compound & space group & case & method & V/N [Å³/atom] \\
\hline
InAlGe & P6$_3$/mmc, #194 & under 4 GPa pressure & SevenNet-l3i5 (machine-learned potential) & 20 \\
CsBa2PI2 & P-6m2 & - & r2SCAN & 45 \\